DFT results

According to PBEsol+SOC, a MgZn2-type GdOs2(10-10) slab (t_film = 4.6 Å) has a surface energy of 2.22 J/m2.

According to WC, a neutral copper interstitial in YCu3P2 [P-1, No. 2] (24-site supercell) has a density of states within about 0.4 eV of the Fermi level of 0.248 states/eV per atom.

According to r2SCAN, a lutetium substitutional on plutonium in plutonium monotelluride [Fm-3m, No. 225] (on 1 of 16 sublattice sites) has a density of states within about 0.4 eV of the Fermi level of 1.313 states/eV per atom, a spin polarisation near the Fermi level of 82.30 %, a net spin moment of the cell of 88.1 μB and a largest spin moment on one atom of 5.415 μB.

At the PBEsol level, the (100) surface of MnFeAl2 [I-4m2] (3.6 Å film) shows a density of states within about 0.2 eV of the Fermi level of 0.522 states/eV per atom, a spin polarisation near the Fermi level of 44.63 % and a largest spin moment on one atom of 2.513 μB.

According to vdW-DF-cx, Bi substituting for Ti (11-fold site) in Ti [P6/mmm] (1 in 36) (remark: doubtful: it includes the strain energy of another functional's geometry) has a substitution energy of 0.29 eV.

According to BLYP, AgHg2AlTe4 [I-42m, No. 121] has a bulk modulus of 30 GPa.

According to PET-OMAD-S (machine-learned potential), an indium substitutional on gold in BaAu3Ga2 [P6/mmm, No. 191] (on 1 of 18 sublattice sites) has a substitution energy of 0.33 eV.

At the LDA level, Pb substituting for In in Ti6CoIn2 [P-62m] (1 in 6) (remark: doubtful: it includes the strain energy of another functional's geometry) shows a substitution energy of -0.05 eV.

At the HSE12+SOC level, a SrTiN2(100) slab [P4/nmm, No. 129] (t_film = 5.8 Å) shows an electron affinity of 1.38 eV.

At the HSE12 level, a Cs5AuAs2(11-20) slab [R-3m, No. 166] (t_film = 9.2 Å) shows a theoretical smallest direct gap of 0.598 eV.

At the HSE06 level, a (010) film of ScHf5C6 (about 10 Å thick ({110} on the underlying cubic axes)) shows a density of states within about 0.2 eV of the Fermi level of 0.272 states/eV per atom.

At the PBEsol level, YAlN2 [Pna21, No. 33] shows a mean electron effective mass of 0.84 m_e.

According to LDA, ordered Nb3Se0.75S0.25 [Fm-3, No. 202] has a theoretical band gap of 0.00 eV.

According to r2SCAN, a HfVGe(100) slab [P4/nmm, No. 129] (t_film = 11.0 Å) has a mean distance to the nearest neighbour of 2.604 Å, a distance between the film's outermost nuclei of 9.446 Å and a shortest distance between two atoms of 2.518 Å.

At the HSE06 level, the (100) surface of BaCaCuO3 [C2/m] (6.2 Å film) shows a density of states within about 0.2 eV of the Fermi level of 0.085 states/eV per atom.

According to HSE12, a Co4Ga3Ge(110) slab [P4/mmm, No. 123] (t_film = 10.0 Å) has a density of states within about 0.2 eV of the Fermi level of 0.163 states/eV per atom, a spin polarisation near the Fermi level of 34.38 % and a largest spin moment on one atom of 1.863 μB.

At the PBEsol level, MgCu2GeTe4 [I-42m] shows a bulk modulus of 52 GPa.

At the r2SCAN level, a germanium substitutional on arsenic (site 1 of 3) in ordered AlAs0.6Sb0.4 [R3m, No. 160] (on 1 of 21 sublattice sites) (remark: doubtful) shows a substitution energy of 1.56 eV.

At the HSE06 level, an iridium substitutional on tungsten in tungsten trioxide [P4/nmm, No. 129] (on 1 of 8 sublattice sites) shows a theoretical gap between filled and empty levels of 0.702 eV, a net spin moment of the cell of 3 μB and a largest spin moment on one atom of 1.326 μB.

According to PBEsol, SrVO3 [P21/m, No. 11] has a theoretical widest gap near the Fermi level of 2.571 eV and a theoretical gap between filled and empty levels of 0.049 eV.

At the N12 level, a nickel substitutional on iron in ferric oxide [R-3c, No. 167] (on 1 of 16 sublattice sites) (remark: doubtful) shows a density of states within about 0.4 eV of the Fermi level of 1.007 states/eV per atom, a spin polarisation near the Fermi level of -36.89 %, a net spin moment of the cell of 30.82 μB and a largest spin moment on one atom of 3.419 μB.

According to PBEsol, PdSe2 [Pa-3] has a lattice constant a of 6.152 Å, a density of 7.542 g/cm³, a mean distance to the nearest neighbour of 2.488 Å and a shortest distance between two atoms of 2.447 Å. Experiment gives PdSe2 (distorted pyrite-type orthorhombic, Pbca) a density of 6.77 g/cm³.

According to SCAN, a neutral vacancy on the boron sublattice in AlB2-type niobium diboride (24-site supercell) has a density of states within about 0.4 eV of the Fermi level of 0.277 states/eV per atom.

At the PBEsol level, Zn2Ge3O8 [C2/m, No. 12] shows a shear modulus (Hill average) of 45.04 GPa, a Young's modulus (Hill average) of 123.6 GPa, a Poisson's ratio (Hill average) of 0.372, a longitudinal speed of sound in a polycrystal of 6.152 km/s and a transverse speed of sound in a polycrystal of 2.776 km/s.